| Crystal | System | Functional | Result |
|---|---|---|---|
| zinc-blende Ge₀.₅Si₀.₅ | substitutional calcium on the germanium site | r²SCAN | calcium Bader net charge at a total defect charge of 0 1.34 e; calcium Bader net charge at a total defect charge of -1 1.33 e; calcium Bader net charge at a total defect charge of -2 1.32 e |
| ferroelectric orthorhombic ZrO₂ | substitutional calcium on the zirconium site | r²SCAN | calcium Bader net charge at a total defect charge of 0 1.56 e; calcium Bader net charge at a total defect charge of -2 1.58 e |